{"formula": "bare GaN(10-10)", "case": "reaction InMe3 → InMe2* + Me* (dissociative adsorption), 0.99 nm² cell", "xc": "r²SCAN+rVV10", "d(In–N) of the new bond in the product [Å]": 2.15, "d(C–Ga) of the new bond in the product [Å]": 1.98}